DFT results

## Cs3Nb2S11 in P21/c
r2SCAN+rVV10 results
bulk modulus: 18 GPa

## beta′-molybdenum trioxide
r2SCAN results
bulk modulus: 34 GPa

## tellurium dioxide in C2/c
r2SCAN+rVV10 results
bulk modulus: 37 GPa
observed: TeO2 (tetragonal, P41212): bulk modulus = 43.22 GPa (298 K, isothermal, Hill average from single-crystal constants, ultrasonic pulse)

## Mg3Au4Al in P4/mmm
r2SCAN results
bulk modulus: 102 GPa

## Cs2AlP3O10 in P21/c
r2SCAN results
bulk modulus: 31 GPa

## Zr2AsTe2 in R-3m
r2SCAN+rVV10 results
bulk modulus: 43 GPa

## IrTe2 in C2/m
r2SCAN results
bulk modulus: 96 GPa
observed: IrTe2 (P-3m1): bulk modulus = 132 GPa

## EuP6N12H4 in Fmm2
r2SCAN results
bulk modulus: 102 GPa

## YSc2GaO in P4/mmm
r2SCAN results
bulk modulus: 103 GPa

## BaAgRhF6 in P312
r2SCAN results
bulk modulus: 53 GPa

## CaNi4C in P6/mmm
r2SCAN results
bulk modulus: 148 GPa

## LiSm2OsO6 in P21/c
r2SCAN results
bulk modulus: 132 GPa